Computed values

Task: estimate the r²SCAN result for La2AgGa [P4/mmm].
Answer: magnetic moment per atom 0.12 μ_B/atom

Q: What does r²SCAN give for Lu2MnS4 [Fd-3m, No. 227]?
A: The magnetic moment per atom is 0.00 μ_B/atom.

Q: What does r2SCAN+U give for K3Ce2YO6 [C2/m]?
A: The magnetic moment per atom is 0.00 μ_B/atom.

Q: What does r2SCAN+rVV10 give for Rb2CdNp3S8 [Cm, No. 8]?
A: The magnetic moment per atom is 0.00 μ_B/atom.

Q: What does r2SCAN+U give for CaNi2(PO4)2 [R-3, No. 148]?
A: The magnetic moment per atom is 0.00 μ_B/atom.

Q: What does r²SCAN give for WMn5 [F-43m, No. 216]?
A: The magnetic moment per atom is 0.00 μ_B/atom.

Q: What does r²SCAN give for Sr2MgIr2 [C2/c]?
A: The magnetic moment per atom is 0.08 μ_B/atom.

Q: What does r2SCAN+U give for KYCu2O4 [P4/mmm, No. 123]?
A: The magnetic moment per atom is 0.00 μ_B/atom.